Simulation summary

GGA-PBEsol gives P diffusion along the coincidence interface of Cu(111) with Si-terminated 3C-SiC(111) (matched at 13:9 surface cells, rotated by 13.9°, SiC strained by -1.4% and -1.4%) (remark: the same calculation in r2SCAN missed its lab check; an idealized interface) a diffusion barrier of the P_CuV_Cu pair along [-101] of 1.34 eV and a diffusion barrier of the P_CuV_Cu pair along [1-21] of 1.34 eV.